| Formula | System | Theory | C_Q(⁶⁹Ga) [MHz] | Atomic spin population (Voronoi partitioning) [electrons] |
|---|---|---|---|---|
| wurtzite GaN | S–vacancy defect pair (S_N–Va_N), charge +1, spin 1/2, about C1 symmetry, nucleus: Ga with 3 N at 1.93 to 1.95 Å, with the most spin | r²SCAN on HSE06 geometries | 37.2 | 0.162 |